Computed values

DFT (PBEsol) predicts that a neutral P interstitial in orthorhombic Zr<sub>3</sub>Pd<sub>4</sub>P<sub>4</sub> [Immm] (33-site supercell) (remark: doubtful: the cell, or its vacuum, may be too small for this result) has a density of states N(E) averaged over approximately E<sub>F</sub> ± 0.4 eV of 0.387 states/eV per atom.
DFT (r2SCAN) gives a Mg-on-Mn substitution in AlB2-type MnB<sub>2</sub> (1 in every 8 substituted) a density of states N(E) averaged over approximately E<sub>F</sub> ± 0.4 eV of 0.173 states/eV per atom, a spin polarization ratio near the Fermi energy of -8.79 %, a net spin magnetization integrated over the cell of 4.401 μB and a highest spin magnetic moment among all atomic sites of 3.306 μB.
r2SCAN+rVV10 gives orthorhombic Cr<sub>3</sub>Ni<sub>5</sub> [Cmmm] (remark: doubtful) a density of states N(E) averaged over approximately E<sub>F</sub> ± 0.4 eV of 1.038 states/eV per atom, a spin polarization ratio near the Fermi energy of 21.13 % and a highest spin magnetic moment among all atomic sites of 2.614 μB.
r2SCAN+D3(BJ) gives Ge substituting for Al in NiAs-type AlP [P63/mmc] (1 in 36) (remark: doubtful) a density of states N(E) averaged over approximately E<sub>F</sub> ± 0.4 eV of 0.168 states/eV per atom.
DFT (r2SCAN) predicts that a neutral Ca-site vacancy in hexagonal CaPtGa [P-6m2] (36-site supercell) has a density of states N(E) averaged over approximately E<sub>F</sub> ± 0.4 eV of 0.513 states/eV per atom.
HISS gives a Co-on-Ru substitution in tetragonal MgRuFeP<sub>2</sub> [I-4m2] (1 in every 5 substituted) a density of states N(E) averaged over approximately E<sub>F</sub> ± 0.4 eV of 0.300 states/eV per atom.
DFT (r2SCAN) gives an In-on-Al substitution in orthorhombic Ti<sub>3</sub>AlB<sub>4</sub> [Pmmm] (1 in every 4 substituted) a density of states N(E) averaged over approximately E<sub>F</sub> ± 0.4 eV of 0.427 states/eV per atom.
GAM predicts that orthorhombic Sc<sub>4</sub>SbTe<sub>3</sub> [Cmmm] has a density of states N(E) averaged over approximately E<sub>F</sub> ± 0.4 eV of 0.670 states/eV per atom.
DFT (PBEsol) gives a neutral Ag interstitial in tetragonal PdAg<sub>8</sub> [I4/mmm] (27-site supercell) (remark: doubtful) a density of states N(E) averaged over approximately E<sub>F</sub> ± 0.4 eV of 0.223 states/eV per atom.
WC predicts that monoclinic Sc<sub>3</sub>SnO [C2/m] has a density of states N(E) averaged over approximately E<sub>F</sub> ± 0.4 eV of 0.861 states/eV per atom.
r2SCAN+D3(BJ) predicts that a neutral Ti-site vacancy in trigonal TiVInC [P-3m1] (32-site supercell) has a density of states N(E) averaged over approximately E<sub>F</sub> ± 0.4 eV of 0.602 states/eV per atom.
DFT (r2SCAN) gives Sc2HfTiIr3 [Cm] a density of states N(E) averaged over approximately E<sub>F</sub> ± 0.4 eV of 0.379 states/eV per atom and an alloy formation enthalpy from the R-3m parent compounds Sc<sub>2</sub>Hf<sub>2</sub>Ir<sub>3</sub> and Sc<sub>2</sub>Ti<sub>2</sub>Ir<sub>3</sub> of 13.22 meV atom⁻¹.
DFT (r2SCAN) predicts that a Br-on-O substitution (2-fold site) in trigonal Ba<sub>5</sub>V<sub>5</sub>O<sub>14</sub> [P-3m1] (1 in every 14 substituted) (remark: doubtful: the run may have ended in a false, metastable or unconverged electronic or spin state) has a density of states N(E) averaged over approximately E<sub>F</sub> ± 0.4 eV of 0.264 states/eV per atom and a spin polarization ratio near the Fermi energy of 94.84 %.
DFT (r2SCAN) gives a Mo-on-Ti substitution (next to 12 Nb and 2 Ti) in orthorhombic Ti<sub>3</sub>Nb<sub>13</sub> [Amm2] (1 in every 6 substituted) a density of states N(E) averaged over approximately E<sub>F</sub> ± 0.4 eV of 1.378 states/eV per atom.
DFT (r2SCAN) predicts that tetragonal VPd [P4/nmm] has a density of states N(E) averaged over approximately E<sub>F</sub> ± 0.4 eV of 0.963 states/eV per atom.
hybrid DFT (HSE06) gives rhombohedral LaNiCu<sub>2</sub> [R3m] a density of states N(E) averaged over approximately E<sub>F</sub> ± 0.4 eV of 0.434 states/eV per atom.
DFT (r2SCAN) predicts that Sc8C3Se4O [R-3m] has a density of states N(E) averaged over approximately E<sub>F</sub> ± 0.4 eV of 0.284 states/eV per atom.
HLE17 gives monoclinic Al<sub>8</sub>N<sub>4</sub>As<sub>3</sub>P [Cm] a density of states N(E) averaged over approximately E<sub>F</sub> ± 0.4 eV of 0.024 states/eV per atom.
HSEsol predicts that MgTi2Pd9 [P4/mmm] has a density of states N(E) averaged over approximately E<sub>F</sub> ± 0.4 eV of 0.373 states/eV per atom.
rVV10 predicts that a neutral Pt-site vacancy (site 1 of 5) in trigonal Pt<sub>5</sub>Se<sub>8</sub>Te<sub>2</sub> [P3m1] (45-site supercell) has a density of states N(E) averaged over approximately E<sub>F</sub> ± 0.4 eV of 0.387 states/eV per atom.
DFT (r2SCAN) gives a Ge-on-Si substitution in tetragonal Ir<sub>3</sub>NiSi<sub>2</sub> [P-4m2] (1 in every 8 substituted) a density of states N(E) averaged over approximately E<sub>F</sub> ± 0.4 eV of 0.575 states/eV per atom.
DFT (PBEsol) gives a neutral N interstitial in monoclinic La<sub>2</sub>PtGa [P2<sub>1</sub>/m] (32-site supercell) a density of states N(E) averaged over approximately E<sub>F</sub> ± 0.4 eV of 0.940 states/eV per atom.
HSE06+D3(BJ) predicts that a neutral Se-site vacancy (site 5 of 10) in trigonal ZrSnPt<sub>3</sub>Se<sub>10</sub> [P3m1] (45-site supercell) has a density of states N(E) averaged over approximately E<sub>F</sub> ± 0.4 eV of 0.085 states/eV per atom.
rVV10 predicts that rhombohedral AsP<sub>3</sub> [R3m] has a density of states N(E) averaged over approximately E<sub>F</sub> ± 0.4 eV of 0.185 states/eV per atom.